First-principles data

With HSE06, we obtain for C12H9CoO4 (space group C2/c) a theoretical band gap of 4.10 eV.

With r2SCAN, we obtain for Ti5V5Si6 (space group Amm2) a nearest neighbours (V–V) of 2.45 Å, a nearest neighbours (V–Si) of 2.50 Å and a nearest neighbours (Ti–Si) of 2.53 Å.

With r2SCAN, we obtain for Zr2TiNiIr2Al3 (space group Amm2) a volume of 16.1 Å³ per atom.

Calculations on Sr2InGaO5 (space group Cmc21) with r2SCAN yield an elastic constant (C11) of 258 GPa, an elastic constant (C12) of 79.9 GPa, an elastic constant (C13) of 57.4 GPa, an elastic constant (C22) of 199 GPa, an elastic constant (C23) of 72.9 GPa and an elastic constant (C33) of 142 GPa.

With r2SCAN, we obtain for GdNi2SiH (space group Cmcm) a states at the Fermi level of 0.31 per eV per atom.

Calculations on CuIr4La2P3 (space group P-4m2, No. 115) with r2SCAN yield an interband ε2 (3 eV) of 12 and an interband ε2 (5 eV) of 9.4.

With r²SCAN+U, we obtain for URaKO4 (space group I4mm, No. 107) an electron mass (in the ab plane) of 1.9 m_e and an electron mass (along c) of 50 m_e.

Calculations on AlNi12As3 (space group P4/mmm, No. 123) with r2SCAN yield an electrons per atom (filled shells, Ni 3d) of 8.9, a band centre from the Fermi level (filled shells, Ni 3d) of -2.14 eV, an electrons per atom (filled shells, Al 3p) of 2.4, a band centre from the Fermi level (filled shells, Al 3p) of -4.43 eV, an electrons per atom (filled shells, As 4s) of 1.7 and a band centre from the Fermi level (filled shells, As 4s) of -12.84 eV.

With r2SCAN, we obtain for Ca3EuZr4O12 (space group Pm) an other spins edge below the valence band top of 4.03 eV and an other spins edge above the conduction band bottom of 0.08 eV.

With r2SCAN, we obtain for Sc6TcO12 (space group R-3) a volume of 11.3 Å³ per atom.

With r²SCAN+rVV10, we obtain for BeSrI4 (space group P2_1/m, No. 11) a formation energy of -1.29 eV per atom.

Calculations on GaAgSc2 (space group Fm-3m, No. 225) with r2SCAN yield a states at the Fermi level per eV per atom of its element (Sc 3d) of 0.88, a states at the Fermi level per eV per atom of its element (Ag 4d) of 0.068, a states at the Fermi level per eV per atom of its element (Ga 4s) of 0.007 and a states at the Fermi level per eV per atom of its element (Ga 4p) of 0.095.

Calculations on SrYAuTe3 (space group P21/m) with HSE06 yield a theoretical band gap of 0.91 eV.

Calculations on the 189Os Mössbauer spectrum of Na4OsN3 (space group Cc) with r2SCAN yield an isomer shift against a source of ¹⁸⁹Ir (Os) of -3.16 mm/s.

Calculations on MoNa3H8 (space group I-42m, No. 121) with r2SCAN yield an energy above hull of 0.0 meV/atom, a cohesive energy of 2.52 eV/atom and a density of 2.31 g/cm³.

With r²SCAN+U, we obtain for MnV3O8 (space group Cm) a magnetisation of 0.50 T and a spin polarisation at Fermi level of 100 %.